{"formula": "NaPaPd6 intermetallic", "sg": "P4/mmm, tetragonal", "case": "(201) slab", "xc": "r2SCAN meta-GGA", "surface energy [J/m2]": 1.31}